Calculated properties

TPSS run on tetragonal GeGa2Te4 [I-4m2, tetragonal] finished: computed band-gap energy = 0.0 eV
HSE06 run on trigonal Se, under +6.75% shear between [1-100] and [0001] finished: computed band-gap energy = 0.9 eV; vs observed: unstrained Se (P3121): band gap = 1.8 eV (298 K)